Simulation summary

Compound  Case  Theory  Remark  ²⁵Mg quadrupolar coupling constant CQ [MHz]  Atomic spin population (Voronoi partitioning) [electrons]
magnesium oxide (MgO)  Na–N complex (Na_Mg–N_O), charge +1, spin 1/2, about Cs symmetry, nucleus: Mg with 5 O at 1.93 to 2.15 Å and 1 N at 1.97 Å, 1.97 Å from the atom with the most spin  r²SCAN on HSE06 geometries  this charge is never the stable one  11.2  -0.004
theta-alumina  Mg–Mg complex (Mg_Al–Mg_Al), charge +1, spin 3/2, on the Al site with 4 O at a mean 1.77 Å and the Al site with 6 O at a mean 1.93 Å, about C1 symmetry, nucleus: Mg with 4 O at 1.85 to 1.93 Å, part of the defect, 1.91 Å from the atom with the most spin  PBEsol on HSE06 geometries  -  -10.3  -0.005